Simulation summary

O vacancy with added N near the amorphous HfO₂/amorphous In₃GaZn₂O₈ interface, a-In₃GaZn₂O₈ side of interface 1, d = 2.9 Å by TASK (remark: one site in one model; a metastable level in HSE06; the glass itself may hold the carrier; the same calculation in HSE06 missed its lab check) → E(+2/+1) − EV, with EV of amorphous In₃GaZn₂O₈ 0.70 eV, E(+1/0) − EV, with EV of amorphous In₃GaZn₂O₈ 0.59 eV, E(0/-1) − EV, with EV of amorphous In₃GaZn₂O₈ 0.73 eV
V_O complex with 2 N replacing 2 neighboring O, near the a-Al₂O₃/a-In₃GaZn₂O₈ interface, a-In₃GaZn₂O₈ side of interface 1, d = 0.4 Å by HISS (remark: one site in one model; the glass itself may hold the carrier; includes a wider rearrangement of the stack; an unsure charge correction; the same calculation in HSE06 missed its lab check) → E(+4/+1) − EV, with EV of amorphous In₃GaZn₂O₈ 2.26 eV